Calculations on hexagonal GaN (P63mc) with Ge substituting for 2.78% of the N atoms (1.2×10²¹ cm⁻³) (without spin-orbit coupling, periodic arrangement of neutral dopant atoms, undoped bulk r2SCAN cell dimensions) with DFT-r2SCAN (remark: not checked against measurements; the valence band edge is ill-defined) yield a calculated mean energy of the second-lowest minority-spin impurity band in the gap (above the valence band edge) of 1.33 eV, a calculated bottom of the second-lowest minority-spin impurity band in the gap (above the valence band edge) of 1.20 eV, a calculated top of the second-lowest minority-spin impurity band in the gap (above the valence band edge) of 1.51 eV, a filling of the second-lowest minority-spin impurity band in the gap of 13 %, a share on Ge of the second-lowest minority-spin impurity band in the gap of 30 % and a share on Ge's neighbors of the second-lowest minority-spin impurity band in the gap of 25 %.
Calculations on 3C-SiC:In (F-43m, 1.56% of C sites, [In] = 7.6×10²⁰ cm⁻³) (without spin-orbit coupling, periodic arrangement of neutral dopant atoms, undoped bulk r2SCAN cell dimensions) with DFT-r2SCAN (remark: not checked against measurements) yield a calculated mean energy of the second-lowest minority-spin impurity band in the gap (above the valence band edge) of 1.74 eV, a calculated bottom of the second-lowest minority-spin impurity band in the gap (above the valence band edge) of 1.58 eV, a calculated top of the second-lowest minority-spin impurity band in the gap (above the valence band edge) of 1.92 eV, a filling of the second-lowest minority-spin impurity band in the gap of 51 %, a share on In of the second-lowest minority-spin impurity band in the gap of 31 % and a share on In's neighbors of the second-lowest minority-spin impurity band in the gap of 25 %.
Calculations on Sb-doped 4H-SiC (P6₃mc, 3.0×10²¹ cm⁻³, 6.25% of C sites substituted) (ordered neutral h-site dopants, 4 Si neighbors, undoped-host lattice (r2SCAN), site sym. 3m, w/o SOC) with LAK on r2SCAN geometries (remark: not checked against measurements; another form is close in energy, and other methods may prefer it; the valence band edge is ill-defined) yield a calculated mean energy of the second-lowest minority-spin impurity band in the gap (above the valence band edge) of 1.16 eV, a calculated bottom of the second-lowest minority-spin impurity band in the gap (above the valence band edge) of 0.15 eV, a calculated top of the second-lowest minority-spin impurity band in the gap (above the valence band edge) of 1.96 eV, a filling of the second-lowest minority-spin impurity band in the gap of 99 %, a share on Sb of the second-lowest minority-spin impurity band in the gap of 44 % and a share on Sb's neighbors of the second-lowest minority-spin impurity band in the gap of 20 %.
With DFT-r2SCAN, we obtain for 4H-SiC (P63mc) with N on 2.08% of the Si sites (1.0×10²¹ cm⁻³) (periodic array of neutral dopants, site beside 4 C (hexagonal), at the undoped r2SCAN lattice, site symmetry 3m, no spin-orbit coupling) (remark: not checked against measurements; another form is close in energy, and other methods may prefer it) a calculated mean energy of the second-lowest minority-spin impurity band in the gap (above the valence band edge) of 2.23 eV, a calculated bottom of the second-lowest minority-spin impurity band in the gap (above the valence band edge) of 2.19 eV, a calculated top of the second-lowest minority-spin impurity band in the gap (above the valence band edge) of 2.28 eV, a filling of the second-lowest minority-spin impurity band in the gap of 0.0 %, a share on N of the second-lowest minority-spin impurity band in the gap of 28 % and a share on N's neighbors of the second-lowest minority-spin impurity band in the gap of 32 %.
Calculations on 3C-SiC (F-43m) with Al on 3.12% of the C sites (1.5×10²¹ cm⁻³) (periodic array of neutral dopants, at the undoped r2SCAN lattice, no spin-orbit coupling) with DFT-r2SCAN (remark: not checked against measurements; the valence band edge is ill-defined) yield a calculated mean energy of the second-lowest minority-spin impurity band in the gap (above the valence band edge) of 1.31 eV, a calculated bottom of the second-lowest minority-spin impurity band in the gap (above the valence band edge) of 1.21 eV, a calculated top of the second-lowest minority-spin impurity band in the gap (above the valence band edge) of 1.49 eV, a filling of the second-lowest minority-spin impurity band in the gap of 52 %, a share on Al of the second-lowest minority-spin impurity band in the gap of 20 % and a share on Al's neighbors of the second-lowest minority-spin impurity band in the gap of 30 %.
Calculations on 3C-SiC (F-43m) with In on 3.12% of the C sites (1.5×10²¹ cm⁻³) (periodic array of neutral dopants, at the undoped r2SCAN lattice, no spin-orbit coupling) with TASK on r2SCAN geometries (remark: not checked against measurements) yield a calculated mean energy of the second-lowest minority-spin impurity band in the gap (above the valence band edge) of 2.05 eV, a calculated bottom of the second-lowest minority-spin impurity band in the gap (above the valence band edge) of 1.92 eV, a calculated top of the second-lowest minority-spin impurity band in the gap (above the valence band edge) of 2.29 eV, a filling of the second-lowest minority-spin impurity band in the gap of 51 %, a share on In of the second-lowest minority-spin impurity band in the gap of 32 % and a share on In's neighbors of the second-lowest minority-spin impurity band in the gap of 25 %.